Calculated properties

amorphous oxide with a metal composition of In:Ga:Zn = 2:1:2, O atom (bonded to 3 In and 1 Zn; 3.08 Å from the defect) at an O vacancy holding one H (charge +1; as H on metal; the missing O was bonded to 2 In and 1 Ga; nearest metals In at 2.0 Å, Ga at 2.0 Å, In at 2.1 Å, Ga at 3.2 Å and Zn at 3.6 Å)
functional: LAK on r²SCAN geometries
remark: such values missed their lab check; a learned potential made the glass; includes a lasting rearrangement of the glass
NQCC C_Q for ¹⁷O: -1.23 MHz

gaseous ZnEtI, name: ethyliodozinc
functional: G0W0@ωB97X-D3(BJ)//ωB97X-D3(BJ)
binding energy of occupied level 1 counted down from the HOMO, degenerate levels counted once: 9.7 eV